Relaxed structures from a DFT study of a Ga vacancy near the interface of HfO2 on GaN(0001)

They can include metastable forms and reference structures, such as a clean host or a free molecule. Learned potentials proposed many of the starting structures, and made any amorphous part.

A periodic cell (Ga74H4Hf36N75O73, charge +2, net moment 1 μB), relaxed in r2SCAN:
262
Lattice="11.4785 0 0 -0.4415 11.47 0 0.3635 -0.1144 23.3649" pbc="T T T"
N 10.267 7.877 0.033
N 1.02 10.289 0.046
N 6.7 0.409 0.082
N 8.926 2.597 0.073
N 5.757 3.404 0.072
N 2.559 3.971 0.074
N 10.946 4.706 0.099
N 1.853 6.988 0.144
N 0.549 1.575 0.185
N 6.989 8.64 0.224
N 7.983 5.662 0.281
N 4.806 6.442 0.276
N 9.324 10.918 0.318
N 3.668 0.986 0.356
N 4.127 9.303 0.354
Ga 4.343 4.582 0.726
Ga 8.832 9.062 0.666
Ga 2.8 10.618 0.75
Ga 8.474 0.842 0.766
Ga 10.712 2.908 0.81
Ga 7.532 3.798 0.763
Ga 1.231 5.238 0.823
Ga 9.847 6.118 0.761
Ga 5.388 1.647 0.855
Ga 2.236 2.208 0.875
Ga 5.839 10.084 0.865
Ga 6.598 6.868 0.973
Ga -0.338 11.357 0.957
Ga 3.426 7.591 1.055
N 8.484 0.743 2.74
N 7.569 3.806 2.741
N 4.436 4.577 2.728
N 1.318 5.202 2.695
N 9.756 6.081 2.737
N 8.895 9.127 2.705
N 5.404 1.549 2.791
N 2.282 2.23 2.813
N 10.653 2.968 2.774
N 5.833 9.985 2.817
N 2.763 10.685 2.754
N 6.605 6.869 2.883
N -0.344 11.342 2.864
N 3.355 7.64 3.105
Ga 6.734 0.293 3.436
Ga 3.647 1.032 3.408
Ga 0.515 1.769 3.436
Ga 8.899 2.527 3.403
Ga 5.792 3.346 3.394
Ga 2.659 4.084 3.357
Ga 11.122 4.795 3.368
Ga 7.973 5.56 3.421
Ga 7.102 8.67 3.428
Ga 9.32 10.91 3.417
Ga 4.83 6.303 3.498
Ga 9.93 7.775 3.493
Ga 4.084 9.484 3.466
Ga 1.11 10.349 3.549
N 2.062 7.677 3.752
N 1.999 7.276 5.136
N 5.837 3.33 5.346
N 2.751 4.084 5.329
N 11.13 4.851 5.34
N 10.268 7.901 5.347
N 6.745 0.272 5.372
N 3.638 1.018 5.355
N 0.527 1.779 5.377
N 8.932 2.552 5.365
N 8.055 5.612 5.367
N 4.969 6.365 5.416
N 7.181 8.668 5.376
N 4.115 9.47 5.399
N 0.999 10.211 5.417
N 9.359 10.945 5.363
Ga 1.434 5.361 5.88
Ga 11.545 0.016 6.024
Ga 8.498 0.772 6.022
Ga 5.41 1.539 5.979
Ga 2.303 2.299 5.973
Ga 10.696 3.07 6.016
Ga 7.605 3.82 5.999
Ga 4.507 4.58 6.003
Ga 9.819 6.09 6.025
Ga 6.736 6.885 6.028
Ga 3.717 7.688 6.032
Ga 0.559 8.416 5.974
Ga 5.879 9.966 6.032
Ga 8.923 9.191 6.052
Ga 2.793 10.725 6.051
N 5.414 1.515 7.911
N 2.305 2.298 7.914
N 7.615 3.822 7.943
N 4.521 4.593 7.934
N 1.422 5.392 7.873
N 0.53 8.399 7.916
N 11.564 0.009 7.956
N 8.501 0.747 7.967
N 10.707 3.075 7.985
N 9.806 6.126 7.964
N 6.714 6.9 7.976
N 3.619 7.658 7.959
N 8.931 9.178 7.985
N 5.848 9.936 7.967
N 2.753 10.708 7.968
Ga 5.836 3.295 8.539
Ga 2.749 4.086 8.517
Ga 6.724 0.247 8.601
Ga 3.649 1.043 8.553
Ga 0.563 1.781 8.599
Ga 8.927 2.531 8.582
Ga 11.143 4.877 8.605
Ga 8.032 5.613 8.592
Ga 4.943 6.372 8.603
Ga 1.856 7.145 8.594
Ga 10.236 7.901 8.637
Ga 4.086 9.441 8.616
Ga 0.971 10.203 8.559
Ga 7.163 8.681 8.659
Ga 9.38 10.954 8.655
N 6.72 0.225 10.537
N 3.666 1.036 10.469
N 8.916 2.502 10.547
N 5.831 3.274 10.456
N 2.776 4.064 10.454
N 7.999 5.606 10.53
N 0.955 10.211 10.484
N 0.584 1.785 10.567
N 11.13 4.881 10.618
N 4.901 6.378 10.56
N 1.82 7.138 10.562
N 10.212 7.9 10.588
N 7.143 8.695 10.604
N 4.053 9.436 10.556
N 9.397 10.95 10.607
Ga 7.567 3.802 11.042
Ga 2.387 2.297 11.124
Ga 10.693 3.056 11.067
Ga 4.541 4.548 11.11
Ga 1.486 5.301 11.124
Ga 0.49 8.465 11.114
Ga 2.726 10.74 11.077
Ga 11.6 -0.005 11.246
Ga 8.463 0.688 11.171
Ga 5.42 1.516 11.175
Ga 6.691 6.91 11.161
Ga 3.583 7.673 11.19
Ga 9.723 6.139 11.286
Ga 5.793 9.961 11.276
Ga 8.907 9.175 11.357
O 10.597 2.832 12.918
O 7.501 3.676 12.901
O 4.807 4.233 12.934
O 2.062 5.278 12.931
H 8.894 9.259 12.907
O 2.491 11.049 12.852
O 5.393 1.285 12.977
O 2.509 2.412 13.014
O 9.238 6.265 13.05
O 6.4 6.895 12.995
O 0.627 8.637 12.981
O 0.327 0.088 13.117
O 8.31 0.615 13.09
O 3.376 7.873 13.069
O 5.637 9.944 13.127
Hf 8.808 2.477 13.883
Hf 1.517 7.047 13.886
Hf 0.689 1.936 13.965
Hf 6.446 5.096 14.079
Hf 3.922 0.827 14.156
Hf 5.102 8.019 14.195
Hf 3.343 4.345 14.323
Hf 1.217 10.205 14.324
O 4.7 6.029 14.618
Hf 6.845 11.079 14.596
O 11.411 5.988 14.655
O 8.9 4.13 15.027
Hf 9.401 6.212 14.991
O 6.759 9.009 14.983
O 1.886 0.825 15.146
O 3.078 10.443 15.141
O 1.476 3.407 15.183
O 10.438 1.843 15.335
O 3.979 2.532 15.442
O 2.404 5.908 15.408
O 7.74 1.738 15.519
O 1.427 8.295 15.465
O 5.556 0.38 15.552
O 7.404 6.346 15.584
O 5.998 4.102 15.777
O 11.312 10.189 15.785
O 8.484 10.711 15.875
O 4.229 8.355 16.12
O 9.654 7.949 16.229
Hf 0.66 4.937 16.289
Hf 10.644 0.171 16.644
Hf 5.988 2.213 16.69
Hf 7.771 8.815 16.659
O 9.937 5.281 16.829
Hf 4.147 10.362 16.847
Hf 9.307 3.133 16.869
Hf 2.491 2.188 16.987
Hf 2.915 7.106 17.022
Hf -0.022 8.586 17.145
O 6.168 10.136 17.154
O 4.566 5.844 17.332
O 2.375 4.321 17.354
Hf 6.609 5.454 17.387
O 0.755 6.591 17.419
O 0.8 1.215 17.519
O 7.5 3.458 17.591
O 11.314 3.628 17.604
O 3.504 0.497 17.689
O 6.751 7.496 17.902
O 2.007 8.891 17.884
O 9.753 1.442 18.01
O 4.39 2.81 18.088
O 10.546 10.184 18.16
O 6.069 0.908 18.36
O 8.106 9.518 18.671
Hf 3.772 4.673 18.788
Hf 10.326 5.586 18.82
O 8.371 5.859 18.802
O 4.347 9.821 18.867
O 10.658 7.612 19.08
Hf 11.489 2.261 19.151
O 5.831 4.835 19.229
O 2.98 6.721 19.157
Hf 6.306 10.551 19.162
O 2.111 2.729 19.333
Hf 4.254 1.127 19.599
O 10.025 3.707 19.629
Hf 7.666 7.564 19.738
Hf 2.79 8.931 19.737
Hf 9.574 10.457 19.911
O 11.326 0.552 20.251
O 2.237 10.735 20.302
O 8.297 0.134 20.412
O 6.323 8.939 20.511
O 5.483 2.475 20.687
O 5.632 0.038 20.75
O 1.3 5.135 20.774
O 3.874 4.674 20.945
O 8.952 8.66 20.893
O 9.975 5.864 21.05
Hf 6.131 4.341 21.121
Hf 10.73 7.766 21.143
O 1.31 7.966 21.145
O 7.897 3.362 21.247
O 6.725 6.439 21.242
O 3.932 7.972 21.183
O 2.898 1.465 21.34
O 11.636 2.803 21.272
O 11.049 9.858 21.252
Hf 2.088 3.333 21.436
Hf 2.671 6.374 21.404
Hf 7.037 1.294 21.475
Hf 1.35 -0.004 21.552
Hf 9.96 3.886 21.659
Hf 5.677 8.034 22.15
H 3.971 0.965 22.701
H 8.226 5.772 22.654
H 9.8 10.801 22.67
Ga 1.015 8.327 23.295

A periodic cell (Ga74H4Hf36N75O73, charge +1, net moment 2 μB), relaxed in r2SCAN:
262
Lattice="11.4785 0 0 -0.4415 11.47 0 0.3635 -0.1144 23.3649" pbc="T T T"
N 6.714 0.409 0.079
N 8.944 2.595 0.073
N 5.776 3.368 0.08
N 2.571 3.962 0.081
N 10.957 4.718 0.118
N 4.879 6.371 0.115
N 1.812 7.017 0.101
N 10.232 7.865 0.068
N 0.999 10.261 0.084
N 0.561 1.583 0.182
N 6.987 8.63 0.2
N 4.151 9.332 0.237
N 7.998 5.635 0.268
N 9.327 10.918 0.319
N 3.671 0.972 0.369
Ga 0.546 8.434 0.61
Ga 4.368 4.559 0.704
Ga 1.247 5.252 0.711
Ga 8.807 9.071 0.702
Ga 8.481 0.839 0.771
Ga 10.726 2.906 0.801
Ga 7.545 3.783 0.771
Ga 9.827 6.106 0.804
Ga 3.509 7.581 0.842
Ga 5.836 10.072 0.836
Ga 2.791 10.596 0.762
Ga 5.395 1.62 0.869
Ga 2.243 2.197 0.877
Ga 6.616 6.856 0.936
Ga -0.341 11.379 0.977
N 0.356 8.555 2.59
N 8.477 0.76 2.743
N 7.581 3.812 2.749
N 4.455 4.57 2.715
N 1.303 5.077 2.651
N 3.758 7.68 2.744
N 8.881 9.133 2.714
N 5.389 1.539 2.804
N 2.276 2.251 2.822
N 10.675 2.997 2.779
N 9.775 6.098 2.768
N 6.675 6.852 2.845
N 5.84 9.986 2.796
N 2.735 10.675 2.76
N -0.371 11.417 2.878
Ga 6.726 0.28 3.43
Ga 3.622 0.985 3.408
Ga 8.901 2.529 3.407
Ga 5.809 3.329 3.395
Ga 2.739 4.038 3.414
Ga 11.046 4.798 3.423
Ga 8.02 5.579 3.428
Ga 4.911 6.307 3.441
Ga 10.199 7.873 3.393
Ga 7.13 8.664 3.411
Ga 4.071 9.462 3.419
Ga 1.005 10.168 3.44
Ga 9.312 10.909 3.407
Ga 0.51 1.753 3.458
N 6.713 0.243 5.372
N 3.611 0.988 5.359
N 0.505 1.764 5.398
N 8.906 2.526 5.371
N 5.812 3.312 5.35
N 2.719 4.059 5.362
N 11.094 4.817 5.374
N 8.025 5.591 5.379
N 4.926 6.349 5.378
N 10.22 7.883 5.352
N 7.138 8.647 5.368
N 4.06 9.415 5.367
N 0.963 10.164 5.381
N 9.332 10.925 5.364
N 1.836 7.115 5.634
Ga 11.536 -0.026 6.002
Ga 8.472 0.739 6.02
Ga 5.382 1.513 5.976
Ga 2.284 2.259 5.99
Ga 10.661 3.035 6.039
Ga 7.583 3.803 6.002
Ga 4.486 4.569 6.005
Ga 1.375 5.28 6.022
Ga 9.786 6.104 6.026
Ga 6.698 6.869 6.016
Ga 3.65 7.646 6.022
Ga 0.466 8.416 6.034
Ga 8.893 9.154 6.028
Ga 5.827 9.93 6.01
Ga 2.732 10.678 6.012
N 5.391 1.494 7.913
N 2.286 2.269 7.931
N 4.495 4.572 7.941
N 11.542 -0.015 7.952
N 8.475 0.723 7.97
N 10.676 3.047 8.008
N 7.592 3.798 7.95
N 1.385 5.324 7.988
N 9.783 6.103 7.982
N 6.684 6.875 7.973
N 3.596 7.63 7.98
N 0.486 8.388 7.99
N 8.898 9.155 7.983
N 5.811 9.913 7.955
N 2.723 10.677 7.952
Ga 3.627 1.003 8.548
Ga 5.815 3.272 8.542
Ga 6.699 0.219 8.594
Ga 0.538 1.752 8.606
Ga 8.898 2.503 8.592
Ga 2.739 4.042 8.563
Ga 8.007 5.593 8.594
Ga 4.919 6.35 8.613
Ga 1.825 7.12 8.615
Ga 7.132 8.663 8.647
Ga 4.055 9.418 8.612
Ga 0.946 10.191 8.579
Ga 9.359 10.928 8.65
Ga 11.095 4.844 8.655
Ga 10.193 7.882 8.664
N 6.704 0.203 10.536
N 3.648 1.009 10.467
N 5.818 3.255 10.464
N 2.769 4.036 10.494
N 7.982 5.587 10.539
N 0.938 10.198 10.508
N 0.569 1.764 10.577
N 8.897 2.482 10.559
N 4.884 6.355 10.573
N 1.801 7.117 10.594
N 10.187 7.88 10.617
N 7.121 8.679 10.598
N 4.034 9.417 10.559
N 9.382 10.932 10.612
N 11.107 4.857 10.66
Ga 2.374 2.265 11.14
Ga 10.676 3.027 11.085
Ga 7.552 3.782 11.059
Ga 4.532 4.527 11.134
Ga 1.473 5.278 11.149
Ga 0.47 8.448 11.132
Ga 2.711 10.719 11.091
Ga 8.446 0.668 11.178
Ga 5.402 1.494 11.169
Ga 6.675 6.895 11.157
Ga 3.569 7.656 11.201
Ga 11.581 -0.021 11.267
Ga 9.703 6.118 11.31
Ga 5.775 9.943 11.28
Ga 8.881 9.16 11.363
O 10.598 2.805 12.935
O 7.512 3.67 12.922
H 8.858 9.249 12.912
O 2.497 11.036 12.867
O 5.376 1.282 12.97
O 2.508 2.392 13.029
O 4.815 4.221 12.954
O 2.072 5.269 12.955
O 6.411 6.896 12.994
O 0.626 8.63 13.003
O 0.329 0.085 13.136
O 8.309 0.608 13.097
O 9.239 6.233 13.078
O 3.387 7.871 13.082
O 5.633 9.931 13.134
Hf 8.813 2.468 13.908
Hf 1.536 7.048 13.898
Hf 0.698 1.937 13.993
Hf 6.458 5.1 14.094
Hf 3.922 0.83 14.167
Hf 5.136 8.034 14.188
Hf 3.36 4.349 14.349
Hf 1.23 10.201 14.341
O 4.711 6.032 14.62
Hf 6.876 11.084 14.627
O 11.44 5.983 14.681
Hf 9.431 6.188 15.015
O 6.812 9.005 14.972
O 8.937 4.108 15.058
O 1.883 0.813 15.163
O 1.487 3.416 15.205
O 3.087 10.446 15.161
O 10.459 1.845 15.37
O 2.421 5.921 15.437
O 5.565 0.392 15.547
O 7.75 1.704 15.519
O 3.983 2.539 15.453
O 1.451 8.281 15.486
O 7.435 6.332 15.579
O 6.033 4.1 15.784
O 11.327 10.166 15.801
O 8.544 10.723 15.865
O 4.291 8.376 16.119
O 9.696 7.944 16.227
Hf 0.698 4.953 16.329
Hf 7.832 8.84 16.647
Hf 10.702 0.178 16.671
Hf 6.011 2.223 16.699
Hf 4.194 10.39 16.848
Hf 9.365 3.139 16.907
O 9.984 5.26 16.855
Hf 2.518 2.206 17.03
Hf 2.981 7.134 17.013
O 6.238 10.171 17.126
Hf -0.006 8.595 17.175
O 4.654 5.868 17.314
O 2.426 4.346 17.369
Hf 6.687 5.461 17.416
O 0.839 1.202 17.546
O 0.719 6.597 17.526
O 7.539 3.444 17.59
O 11.387 3.61 17.617
O 3.547 0.511 17.695
O 6.895 7.506 17.906
O 2.059 8.907 17.865
O 9.797 1.432 18.043
O 4.428 2.825 18.094
O 10.642 10.204 18.197
O 6.111 0.922 18.353
O 8.203 9.577 18.657
Hf 3.84 4.718 18.78
O 8.417 5.792 18.809
O 4.427 9.843 18.844
Hf 10.398 5.612 18.856
O 3.077 6.726 19.094
O 10.394 7.649 19.117
Hf 11.524 2.256 19.184
O 5.875 4.84 19.243
Hf 6.383 10.572 19.15
O 2.151 2.687 19.319
Hf 4.306 1.14 19.612
O 10.054 3.708 19.626
Hf 7.925 7.589 19.695
Hf 2.848 8.967 19.714
Hf 9.638 10.486 19.946
O 11.381 0.576 20.322
O 2.33 10.764 20.32
O 8.349 0.17 20.424
O 6.441 8.921 20.426
O 5.696 0.051 20.741
O 5.524 2.504 20.695
O 1.332 5.119 20.676
O 1.33 7.913 20.814
O 3.887 4.708 20.936
O 9.025 8.759 21.003
Hf 6.153 4.399 21.147
O 10.049 5.893 21.065
O 3.982 7.964 21.144
O 6.883 6.46 21.171
O 11.162 9.871 21.238
O 11.679 2.859 21.282
O 7.921 3.409 21.263
Hf 2.621 6.441 21.329
Hf 10.82 7.836 21.268
O 2.952 1.488 21.357
Hf 2.146 3.344 21.397
Hf 7.073 1.327 21.488
Hf 1.427 -0.033 21.607
Hf 9.978 3.917 21.653
Hf 5.787 8.017 22.033
H 8.263 5.753 22.64
H 3.988 0.959 22.715
H 9.798 10.806 22.672

A periodic cell (Ga74H4Hf36N75O73, charge -1, net moment 2 μB), relaxed in r2SCAN:
262
Lattice="11.4785 0 0 -0.4415 11.47 0 0.3635 -0.1144 23.3649" pbc="T T T"
N 6.717 0.427 0.073
N 8.942 2.603 0.058
N 5.775 3.385 0.064
N 2.567 3.986 0.084
N 10.961 4.724 0.094
N 4.867 6.391 0.112
N 1.823 7.029 0.143
N 10.237 7.869 0.07
N 1.001 10.267 0.083
N 0.574 1.606 0.164
N 6.996 8.637 0.21
N 4.155 9.352 0.199
N 7.997 5.642 0.266
N 9.332 10.926 0.322
N 3.669 0.99 0.363
Ga 4.363 4.578 0.724
Ga 0.556 8.429 0.655
Ga 8.815 9.074 0.725
Ga 8.485 0.848 0.776
Ga 10.726 2.925 0.811
Ga 7.546 3.791 0.773
Ga 1.248 5.267 0.842
Ga 9.832 6.103 0.811
Ga 5.835 10.085 0.85
Ga 2.801 10.604 0.763
Ga 5.394 1.635 0.868
Ga 2.247 2.218 0.903
Ga 6.614 6.86 0.957
Ga 3.513 7.601 0.982
Ga -0.328 11.398 0.976
N 0.356 8.556 2.604
N 8.477 0.759 2.744
N 7.574 3.81 2.748
N 4.447 4.579 2.715
N 1.308 5.197 2.717
N 8.883 9.131 2.725
N 5.39 1.549 2.801
N 2.284 2.253 2.833
N 10.653 2.986 2.778
N 9.773 6.088 2.767
N 3.674 7.679 2.833
N 5.847 10.001 2.797
N 2.749 10.68 2.755
N 6.677 6.845 2.857
N -0.363 11.424 2.876
Ga 6.724 0.283 3.425
Ga 3.62 0.987 3.402
Ga 0.512 1.768 3.447
Ga 8.899 2.53 3.404
Ga 5.79 3.349 3.389
Ga 2.673 4.108 3.383
Ga 11.107 4.805 3.397
Ga 8.022 5.582 3.422
Ga 4.85 6.358 3.424
Ga 10.217 7.86 3.384
Ga 7.121 8.661 3.402
Ga 4.067 9.409 3.402
Ga 1.021 10.155 3.428
Ga 9.32 10.909 3.399
N 6.714 0.247 5.373
N 3.613 0.99 5.36
N 0.503 1.766 5.397
N 8.902 2.525 5.375
N 5.811 3.313 5.351
N 2.717 4.06 5.359
N 11.087 4.811 5.376
N 8.024 5.59 5.382
N 4.931 6.349 5.382
N 10.217 7.881 5.352
N 7.137 8.65 5.368
N 4.067 9.426 5.373
N 0.964 10.168 5.378
N 9.333 10.926 5.363
N 1.83 7.118 5.612
Ga 11.542 -0.025 5.989
Ga 8.472 0.739 6.012
Ga 5.38 1.516 5.967
Ga 2.285 2.27 5.97
Ga 10.661 3.041 6.027
Ga 7.579 3.805 5.993
Ga 4.478 4.576 5.986
Ga 1.376 5.301 5.982
Ga 9.79 6.099 6.011
Ga 6.691 6.868 6.002
Ga 3.629 7.644 5.976
Ga 0.479 8.405 6.008
Ga 8.894 9.15 6.016
Ga 5.822 9.93 6
Ga 2.736 10.677 5.998
N 11.54 -0.015 7.95
N 5.391 1.494 7.913
N 2.284 2.266 7.925
N 4.494 4.57 7.937
N 2.722 10.677 7.949
N 8.473 0.722 7.971
N 10.672 3.045 8.009
N 7.591 3.798 7.951
N 1.381 5.322 7.98
N 9.781 6.102 7.981
N 6.686 6.875 7.973
N 3.597 7.631 7.968
N 0.481 8.39 7.984
N 8.897 9.156 7.981
N 5.813 9.915 7.957
Ga 3.624 1.001 8.535
Ga 5.811 3.275 8.534
Ga 2.734 4.045 8.542
Ga 6.697 0.218 8.59
Ga 0.537 1.751 8.593
Ga 8.896 2.502 8.586
Ga 11.097 4.844 8.64
Ga 8.007 5.593 8.588
Ga 4.914 6.354 8.593
Ga 1.826 7.119 8.584
Ga 7.131 8.662 8.638
Ga 4.053 9.412 8.596
Ga 0.945 10.186 8.565
Ga 9.358 10.927 8.641
Ga 10.195 7.88 8.651
N 6.702 0.202 10.54
N 3.646 1.006 10.461
N 5.818 3.253 10.462
N 2.769 4.032 10.483
N 7.981 5.583 10.542
N 0.937 10.195 10.502
N 0.567 1.762 10.573
N 8.894 2.478 10.56
N 4.884 6.354 10.565
N 1.8 7.115 10.583
N 10.184 7.876 10.615
N 7.119 8.678 10.596
N 4.034 9.416 10.555
N 9.378 10.931 10.611
N 11.104 4.855 10.66
Ga 2.373 2.264 11.129
Ga 10.674 3.025 11.079
Ga 7.551 3.779 11.059
Ga 4.53 4.527 11.122
Ga 1.473 5.277 11.13
Ga 6.67 6.893 11.149
Ga 0.471 8.444 11.118
Ga 2.71 10.716 11.085
Ga 8.443 0.666 11.182
Ga 5.396 1.492 11.164
Ga 3.566 7.654 11.187
Ga 11.581 -0.025 11.257
Ga 9.7 6.116 11.313
Ga 5.773 9.94 11.278
Ga 8.88 9.158 11.357
O 10.592 2.796 12.931
O 7.518 3.665 12.928
O 4.819 4.223 12.946
O 2.076 5.258 12.939
H 8.857 9.246 12.907
O 2.503 11.021 12.867
O 5.359 1.286 12.966
O 2.511 2.38 13.021
O 6.415 6.899 12.99
O 0.624 8.621 12.994
O 0.33 0.073 13.127
O 8.3 0.602 13.109
O 9.236 6.227 13.089
O 3.387 7.864 13.074
O 5.636 9.926 13.138
Hf 8.815 2.458 13.919
Hf 1.533 7.033 13.883
Hf 0.696 1.924 13.985
Hf 6.459 5.103 14.089
Hf 3.916 0.826 14.171
Hf 5.134 8.036 14.184
Hf 3.36 4.336 14.34
Hf 1.232 10.186 14.34
O 4.717 6.033 14.614
O 11.439 5.971 14.674
Hf 6.882 11.072 14.654
Hf 9.436 6.175 15.029
O 6.815 8.992 14.981
O 8.956 4.097 15.07
O 1.873 0.8 15.155
O 1.497 3.409 15.18
O 3.084 10.445 15.168
O 10.462 1.822 15.358
O 2.424 5.901 15.412
O 5.563 0.394 15.547
O 7.757 1.701 15.539
O 3.975 2.533 15.463
O 1.469 8.27 15.467
O 7.44 6.322 15.589
O 6.037 4.089 15.768
O 11.328 10.145 15.799
O 8.546 10.705 15.872
O 4.295 8.377 16.11
O 9.69 7.924 16.247
Hf 0.7 4.928 16.323
Hf 10.716 0.164 16.671
Hf 6 2.224 16.707
Hf 7.823 8.822 16.669
Hf 9.367 3.124 16.925
O 10.01 5.24 16.872
Hf 4.19 10.386 16.86
Hf 2.978 7.121 16.987
Hf 2.503 2.211 17.055
O 6.234 10.178 17.122
Hf 0.005 8.581 17.198
O 4.646 5.839 17.291
O 2.425 4.35 17.367
Hf 6.664 5.46 17.423
O 11.42 3.514 17.533
O 0.744 6.587 17.482
O 0.854 1.142 17.56
O 7.533 3.46 17.599
O 3.56 0.522 17.702
O 6.841 7.512 17.914
O 2.056 8.909 17.852
O 9.792 1.414 18.039
O 4.431 2.841 18.104
O 10.615 10.197 18.189
O 6.123 0.924 18.349
O 8.176 9.566 18.671
Hf 3.818 4.744 18.81
O 8.423 5.859 18.799
O 4.425 9.821 18.843
Hf 10.388 5.67 18.86
O 3.074 6.732 19.04
O 10.552 7.686 19.102
Hf 11.532 2.249 19.18
Hf 6.366 10.571 19.167
O 2.134 2.69 19.3
O 5.864 4.873 19.257
Hf 4.317 1.174 19.622
O 10.084 3.739 19.578
Hf 7.827 7.6 19.748
Hf 2.85 8.905 19.712
Hf 9.636 10.476 19.945
O 11.392 0.561 20.308
O 2.338 10.704 20.349
O 8.352 0.166 20.431
O 6.404 8.939 20.477
O 5.699 0.071 20.737
O 5.542 2.516 20.687
O 1.392 5.113 20.716
O 1.367 7.887 20.869
O 3.911 4.698 20.96
O 10.066 5.905 21.038
O 9.035 8.721 20.965
O 3.996 7.896 21.108
O 7.929 3.427 21.247
Hf 6.14 4.422 21.18
O 6.869 6.461 21.193
O 11.152 9.865 21.242
O 2.954 1.489 21.319
O 11.659 2.856 21.259
Hf 10.848 7.834 21.288
Hf 7.088 1.347 21.494
Hf 2.127 3.345 21.459
Hf 2.645 6.43 21.476
Hf 1.446 -0.06 21.608
Hf 9.988 3.927 21.648
Hf 5.731 8.037 22.122
H 8.253 5.764 22.64
H 3.986 0.977 22.71
H 9.8 10.81 22.676
